With HSE06+D3, we obtain for a 2D slab of CdI₂ (cadmium iodide) (No. 166) (thickness of 3 layers) a cleavage energy of 0.14 J m-2.
Calculations on a 2D slab of In₇GaSe₈ (No. 8) (1 monolayer) with MACE-MPA-0+D3(BJ) (machine-learned potential) yield a cleavage energy of 0.28 J m-2.
Calculations on a sheet of Mo3S2Se4 (Cm) (2 layers) with rVV10 yield a cleavage energy of 0.50 J m-2.
Calculations on a 2D slab of TaPdTe₂ (No. 14) (1 monolayer) with r²SCAN+D3(BJ) yield a cleavage energy of 0.49 J m-2.
With r²SCAN+D3(BJ), we obtain for a 2D slab of InGaSe₂ (No. 51) (1 monolayer) a cleavage energy of 0.25 J m-2.
Calculations on a 2D slab of Ni₂BiS (No. 51) (1 monolayer) with r²SCAN+rVV10 yield a cleavage energy of 0.49 J m-2.
With rVV10, we obtain for a 2D slab of GeP (germanium phosphide) (No. 166) (thickness of 4 layers) a cleavage energy of 0.42 J m-2.
With r²SCAN+D3(BJ), we obtain for a 2D slab of MgI₂ (magnesium iodide) (No. 166) (1 monolayer) a cleavage energy of 0.19 J m-2.
With r²SCAN+D3(BJ), we obtain for a sheet of MgPt3O8 (R-3m) (2 layers) a cleavage energy of 0.48 J m-2.
With r²SCAN+D3(BJ), we obtain for a sheet of CaSn2S5 (Pmmn) (3 layers) a cleavage energy of 0.26 J m-2.
Calculations on a 2D slab of IrSnS₄ (No. 12) (thickness of 4 layers) with rVV10 yield a cleavage energy of 0.46 J m-2.
With r²SCAN+D3(BJ), we obtain for a 2D slab of InGaSSe (No. 156) (thickness of 2 layers) a cleavage energy of 0.27 J m-2.
With optB88-vdW, we obtain for a 2D slab of YGaI (No. 164) (thickness of 2 layers) a cleavage energy of 0.32 J m-2.
With rVV10, we obtain for a 2D slab of Hf₂Zr₂TiSe₁₀ (No. 8) (1 monolayer) a cleavage energy of 0.40 J m-2.
With r²SCAN+D3(BJ)-ATM, we obtain for a sheet of W2Mo3S2Se8 (Cm) (2 layers) a cleavage energy of 0.33 J m-2.
With HSE06+D3, we obtain for a 2D slab of HfSn₂S₂Se₄ (No. 12) (thickness of 2 layers) a cleavage energy of 0.22 J m-2.
With r²SCAN+D3(BJ), we obtain for a 2D slab of HfSTe (No. 6) (thickness of 2 layers) a cleavage energy of 0.31 J m-2.
With r²SCAN+rVV10, we obtain for a sheet of Sb2CrS6 (C2/m) (1 layer) a cleavage energy of 0.29 J m-2.
Calculations on a 2D slab of WMoSSe₃ (No. 11) (thickness of 4 layers) with MACE-MPA-0+D3(BJ) (machine-learned potential) yield a cleavage energy of 0.50 J m-2.
Calculations on a 2D slab of TiSn₂TaS₈ (No. 10) (thickness of 2 layers) with optPBE-vdW (remark: doubtful: the cells may differ in a second way, such as a distortion that only some of them made, so their differences needn't come from the stated change) yield a cleavage energy of 0.32 J m-2.
Calculations on a 2D slab of W₅S₇Se₃ (No. 8) (thickness of 2 layers) with r²SCAN+D3(BJ) yield a cleavage energy of 0.48 J m-2.
Calculations on a 2D slab of GeI₂ (germanium diiodide) (No. 166) (1 monolayer) with r²SCAN+rVV10 yield a cleavage energy of 0.22 J m-2.
With rVV10, we obtain for a 2D slab of Sn₄SSe₇ (No. 8) (thickness of 2 layers) a cleavage energy of 0.40 J m-2.
Calculations on a 2D slab of HfS₂Br₂ (No. 12) (thickness of 2 layers) with rev-vdW-DF2 yield a cleavage energy of 0.22 J m-2.